HSE06 predicts that CsH₄O₈P₂Rb [Pm] (remark: doubtful: it includes the strain energy of another functional's geometry) has a mixing energy relative to RbH₂PO₄ and CsH₂PO₄ in the P21/m structure of 1.966 meV atom⁻¹.